DFT results

## BeGeAs2 [I-42d], (116) surface
r²SCAN+rVV10 results
surface energy: 1.15 J/m²

## GeNd4Te3 [No. 139]
r²SCAN results
mean ε2 of the transitions between bands from 800 to 2500 nm: 8.2
mean absorption of a small sphere in water from 700 to 1350 nm: 14.3 μm² per μm³
mean absorption of a small sphere in water from 400 to 700 nm: 15.7 μm² per μm³

## Hf2Lu2O7 [No. 12]
DD-r²SCANH with spin-orbit coupling results
calculated band gap: 7.06 eV

## AgMg2Sc2 [No. 139]
revTPSS results
net moment: 0.00 μB per atom

## AgSe3Sn2 [No. 12]
r²SCAN+rVV10 results
net moment: 0.00 μB per atom

## CdMn2Cl6 [P-31m]
r²SCAN+U+rVV10 results
shear modulus: 12 GPa
Young's modulus: 31 GPa

## MnNiP [No. 62]
r²SCAN results
volume: 11.9 Å³ per atom

## ilmenite-type GeMgO3 [No. 148]
r²SCAN results
lattice thermal conductivity along a at 300 K by the Boltzmann equation in r2SCAN: 18.22 W/(m K)
lattice thermal conductivity along b at 300 K by the Boltzmann equation in r2SCAN: 18.22 W/(m K)
lattice thermal conductivity along c at 300 K by the Boltzmann equation in r2SCAN: 14.44 W/(m K)
free path beyond which half of the heat is carried at 300 K by the Boltzmann equation in r2SCAN: 68.4 nm
mean lattice thermal conductivity with one isotope of each element at 300 K by the Boltzmann equation in r2SCAN: 17.42 W/(m K)
share of the heat-carrying phonons' scattering that is by four-phonon collisions at 300 K by the Boltzmann equation in r2SCAN: 2.8 %